DFT results

| Formula | Symmetry | Case | Functional | Remark | Result |
|---|---|---|---|---|---|
| MoN | Pnma, orthorhombic | Li in solid solution, chemical potentials bounded by the elemental phases or spontaneous vacancy formation, competing compounds not considered | r2SCAN | this method missed its lab check; the perfect host can distort, which makes this less sure; this route is in doubt | Q (V_Mo mechanism, equilibrium, Mo-rich, from the most stable site) 3.41 eV; Q (V_Mo mechanism, equilibrium, N-rich, from the most stable site) 2.38 eV |
| Mo2C | Pbcn, orthorhombic | Sn in solid solution, chemical potentials bounded by the elemental phases or spontaneous vacancy formation, competing compounds not considered | PBEsol on r2SCAN geometries | the same calculation in r2SCAN missed its lab check; this route is in doubt | Q (V_Mo mechanism, equilibrium, Mo-rich, from the most stable site) 5.43 eV; Q (V_Mo mechanism, equilibrium, C-rich, from the most stable site) 5.13 eV |
| MoSi2 | I4/mmm, tetragonal | Hf in solid solution, chemical potentials bounded by the elemental phases or spontaneous vacancy formation, competing compounds not considered | r2SCAN | this method missed its lab check; may not be converged with the cell's size; this route is in doubt | Q (V_Mo mechanism, equilibrium, Mo-rich, from the most stable site) 10.34 eV; Q (V_Mo mechanism, equilibrium, Si-rich, from the most stable site) 8.66 eV |
| Mo3Si | Pm-3n, cubic | Ca in solid solution, chemical potentials bounded by the elemental phases or spontaneous vacancy formation, competing compounds not considered | optB86b-vdW on r2SCAN geometries | the same calculation in r2SCAN missed its lab check | Q (V_Mo mechanism, equilibrium, Mo-rich, from the most stable site) 4.67 eV; Q (V_Mo mechanism, equilibrium, Si-rich, from the most stable site) 4.26 eV |